Cs3RhClF5 (Cm), on the lattice of Rb3RhClF5 / vdW-DF-cx (remark: doubtful) / mean electron effective mass 2.87 m_e
CsGeO6Cl (P312) / r2SCAN+D3(BJ) / mean electron effective mass 0.72 m_e
ZnHgMgTe3 (Imm2), shear strain of +1.8% between the [010] and [001] directions / vdW-DF-C09 / mean electron effective mass 0.07 m_e
C10H15N3O8 (P1), pressure: 4 GPa / rVV10 (remark: doubtful) / mean electron effective mass 5.40 m_e